r2SCAN run on VNbC (space group P3m1, #156) finished: CIE a* = -1
r2SCAN run on Fe6AlSn (space group P4/mmm) finished: CIELAB b* = 4